At the r²SCAN molecular dynamics level, one impact of a neutral 25 eV Ar atom on rearranged form of amorphous SiO2 with F (incident along the normal, on a line that passes 0.81 Å from F at the top and 1.47 Å from Si 1.3 Å below the top, slab at 0 K, at the moment of the greatest force on the projectile) (remark: one trajectory, not a mean; a learned potential made the glass) shows a force on the projectile of 25.2 eV/Å, a distance from the projectile to the nearest F atom of 1.62 Å and a depth of the projectile (below the host's highest atom, negative above it) of -1.06 Å.